Calculated properties

## monoclinic Ag2Cu3Pd4 (No. 12)
r2SCAN results
DOS at the Fermi level: 0.42 per eV per atom

## monoclinic TiPtLi4O6 (No. 5)
r2SCAN results
shortest Ti–O distance: 1.97 Å
shortest Pt–O distance: 2.03 Å
shortest Li–O distance: 2.06 Å